Computed values

[LMBJ] Sc2YAl2N5 in R-3m: computed minimum direct band gap = 2.300 eV
[DFT (PBEsol)] La2IrPd in Amm2, orthorhombic: D(E) averaged from about 0.2 eV below to about 0.2 eV above EF = 0.545 states/eV per atom, Fermi-surface average of vF = 5.403 10⁵ m/s, Hill shear modulus = 23.25 GPa, polycrystalline Young's modulus (Hill) = 64.24 GPa, free-carrier plasma energy averaged over all directions = 4.482 eV, ρ0λ averaged over transport directions = 14.52 10⁻¹⁶ Ω m²